Computed values

Formula	System	Method	Remark	Result
isolated neutral Ar–Ba atom pair	lowest electronic state found, head-on collision, vs. center-of-mass energy	scalar-relativistic Hartree-Fock	not checked against measurements	distance of closest approach r0 at E = 1000 eV 0.602 Å; distance of closest approach r0 at E = 3000 eV 0.4095 Å
an isolated pair of neutral Ti and Sb atoms	lowest electronic state found, head-on collision, by centre-of-mass energy	scalar-relativistic MP2	not checked against measurements; less sure, as one determinant describes the pair poorly	distance of closest approach r0 at E = 1 eV 2.051 Å; distance of closest approach r0 at E = 3 eV 1.903 Å; distance of closest approach r0 at E = 10 eV 1.673 Å; distance of closest approach r0 at E = 30 eV 1.423 Å; distance of closest approach r0 at E = 3000 eV 0.423 Å
an isolated pair of neutral Fe and Cd atoms	lowest electronic state found, head-on collision, by centre-of-mass energy	scalar-relativistic ωB97M-V	not checked against measurements	distance of closest approach r0 at E = 1 eV 2.232 Å; distance of closest approach r0 at E = 3 eV 1.963 Å; distance of closest approach r0 at E = 10 eV 1.664 Å; distance of closest approach r0 at E = 30 eV 1.389 Å; distance of closest approach r0 at E = 100 eV 1.086 Å; distance of closest approach r0 at E = 300 eV 0.832 Å
isolated neutral Lu–Tl atom pair	lowest electronic state found, head-on collision, vs. center-of-mass energy	scalar-relativistic MP2	not checked against measurements	distance of closest approach r0 at E = 300 eV 1.012 Å
an isolated pair of neutral Ne and Ga atoms	lowest electronic state found, head-on collision, by centre-of-mass energy	scalar-relativistic MP2	not checked against measurements; less sure, as one determinant describes the pair poorly	distance of closest approach r0 at E = 300 eV 0.634 Å
isolated neutral Ru–W atom pair	lowest electronic state found, head-on collision, vs. center-of-mass energy	scalar-relativistic ωB97M-V	not checked against measurements; lacks spin-orbit coupling, which matters here	distance of closest approach r0 at E = 1 eV 1.673 Å; distance of closest approach r0 at E = 3 eV 1.627 Å; distance of closest approach r0 at E = 10 eV 1.516 Å; distance of closest approach r0 at E = 30 eV 1.362 Å; distance of closest approach r0 at E = 100 eV 1.151 Å
an isolated pair of neutral Zr and Pt atoms	lowest electronic state found, head-on collision, by centre-of-mass energy	scalar-relativistic r2SCAN	not checked against measurements; r2SCAN's free Zr atom has a configuration that isn't the lowest in CCSD(T); lacks spin-orbit coupling, which matters here	distance of closest approach r0 at E = 1 eV 1.731 Å; distance of closest approach r0 at E = 3 eV 1.685 Å; distance of closest approach r0 at E = 10 eV 1.574 Å; distance of closest approach r0 at E = 30 eV 1.408 Å; distance of closest approach r0 at E = 100 eV 1.175 Å
an isolated pair of neutral Mg and Cl atoms	lowest electronic state found, head-on collision, by centre-of-mass energy	scalar-relativistic ωB97M-V	not checked against measurements	distance of closest approach r0 at E = 1000 eV 0.3995 Å; distance of closest approach r0 at E = 3000 eV 0.2417 Å